r2SCAN+D3(BJ) predicts that the (11-20) facet of Hf3 O1 (P6322, no. 182) (8.3 Å film) has a work function of 3.50 eV. PBEsol predicts that the (100) facet of C1 Ge2 Mn2 Zr2 (I4/mmm, no. 139) (5.7 Å film) has a work function of 4.04 eV. r2SCAN predicts that a (100)-oriented slab of Au2 Zr1 (about 7 Å thick, with Ag for the outermost Au) has a work function of 3.79 eV. WC gives the (110) facet of Au1 O1 (P21/c, no. 14) (7.8 Å film) a work function of 6.21 eV. r2SCAN+D3(BJ)+SOC predicts that the (11-20) facet of Au1 Hf1 Zn4 (P6/mmm, no. 191) (4.3 Å film) has a work function of 4.32 eV. PBEsol gives the (100) facet of Au4 Cu3 (I4/mmm, no. 139) (4.4 Å film) a work function of 4.84 eV. LDA predicts that the (10-10) surface of SrPtZn (P-62m) (12.5 Å film) has a work function of 2.63 eV. r2SCAN+D3(BJ)-ATM gives the (100) facet of Sc2 Se1 (Pnma, no. 62) (7.2 Å film) a work function of 3.47 eV.